(-111) facet of monoclinic HfO2 hydroxylated to 2.3 terminal and 2.3 bridging OH sites per nm², band of the twist of CH2 bonded to C and Ga (mixed with the rock of CH3 bonded to C; the lower in wavenumber of 2 such; one mode per cell) at the reacting site after the step O-H* + GaEt3 → O-GaEt2* + C2H6, in-plane cell area of 1.3 nm² by DFT-PBEsol (remark: such values missed their lab check in r2SCAN+rVV10; the product may have lower forms) → harmonic vibrational frequency 1162 cm^-1
indium phosphide (InP), P–P complex (P_In–P_In), charge 0, C1 symmetry, local vibrational mode: the 3rd highest of 15 found about its light atoms by PBEsol at r2SCAN's lattice (remark: further local modes may be missing) → harmonic wavenumber for a supercell of 64 lattice sites with single-k-point sampling 357 cm^-1
bare Si(001) slab with the (2×1) reconstruction, band of the scissor of BH2 bonded to Si and Sn (one mode per cell) at the reacting site after the step BH3(g) → BH2* + H* (at the two atoms of one dimer (bare Si and bare Sn)), in-plane cell area of 2.4 nm² by rev-vdW-DF2 (remark: the product may have lower forms) → harmonic vibrational frequency 1035 cm^-1
α-cristobalite SiO2(101) with 4.9 single silanols per nm², band of the torsion of OH bonded to Si (one mode per cell) at the reacting site after the step B-O-H* + HfCl4 → B-O-HfCl3* + HCl (earlier: BCl3 binds at O-H and loses Cl as HCl, then H2O replaces the grafted group's Cl with OH, releasing HCl (twice)), 1.6 nm² cell by r2SCAN+rVV10 (remark: such values missed their lab check in r2SCAN+rVV10; the product may have lower forms) → harmonic vibrational frequency 759 cm^-1
OH-terminated α-Al2O3(0001) with 15.3 bridging OH nm⁻², band of the antisymmetric Mo-Cl stretch of Cl bonded to Mo (2 modes per cell) at the reacting site before the step O-MoCl4* + H2O → O-MoCl3(OH)* + HCl (earlier: MoCl5 binds at O-H and loses Cl as HCl), in-plane cell area of 1.4 nm² by rev-vdW-DF2 (remark: such values missed their lab check in r2SCAN+rVV10; less sure, as it couples to atoms that were held) → harmonic band position averaged over modes with intensities as weights 372 cm^-1
Si0.25Ge0.75(001)-(2×1) with all other surface sites capped by H, band of the symmetric Si-B stretch of BH2 bonded to two Si (one mode per cell) at the reacting site after the step B2H6(g) → BH3* + BH3(g) (at the two atoms of one dimer (bare Si and bare Si)), in-plane cell area of 2.5 nm² by DFT-PBEsol (remark: the product may have lower forms) → harmonic vibrational frequency 584 cm^-1
clean Ru(0001), band of the C-C stretch of CH bonded to two C and Ru (mixed with the bend of CH bonded to two C and two Ru; the 4th highest in wavenumber of 4 such; one mode per cell) at the reacting site after the step RuCp2 → C10H9Ru* + H* (RuCp2 dissociates at a C-H bond of a ring), in-plane cell area of 1.0 nm² by DFT-PBEsol (remark: such values missed their lab check in r2SCAN+rVV10; the product may have lower forms) → harmonic vibrational frequency 1046 cm^-1
zinc-blende ZnS, Al–H complex (Al_Zn–H_i), charge 0, C3v symmetry, local vibrational mode: the 3rd highest of 5, 2-fold degenerate by RPBE at r2SCAN's lattice → harmonic wavenumber for a supercell of 64 lattice sites with single-k-point sampling 422 cm^-1
clean W(110), band of the antisymmetric W-O stretch of O bonded to Mo and three W (one mode per cell) at the reacting site after the step MoO2Cl* → MoO2* + Cl* (earlier: MoO2Cl2 dissociates at its bond to Cl), in-plane cell area of 1.1 nm² by rev-vdW-DF2 (remark: such values missed their lab check in r2SCAN+rVV10; other bonds also changed, which the equation doesn't show; the product may have lower forms) → harmonic vibrational frequency 327 cm^-1
(10-10) face of beta-Si3N4 carrying 4.5 NH2 sites and 4.5 NH sites per nm², band of the free N-H stretch of hydrogen-bonded NH2 bonded to Hf and Si (one mode per cell) at the reacting site after the step N-H* + HfCl4 → N-HfCl3* + HCl, in-plane cell area of 1.3 nm² by rev-vdW-DF2 (remark: such values missed their lab check in r2SCAN+rVV10; the product may have lower forms) → harmonic vibrational frequency 3369 cm^-1
bixbyite Y2O3, Al–O complex (Al_Y–O_i), charge +2, C1 symmetry, local vibrational mode: the 2nd highest of 3 by HSE06 at r2SCAN's lattice (remark: its lab check passed, but had no case like this) → harmonic frequency 857 cm^-1
Ge, Al–Bi complex (Al_Ge–Bi_Ge), at the measured lattice, charge 0, C3v symmetry, local vibrational mode: the 2nd highest of 2, mainly a stretch of Bi-Al by DFT-r2SCAN → harmonic frequency 319 cm^-1, harmonic wavenumber for a supercell of 64 lattice sites with single-k-point sampling 308 cm^-1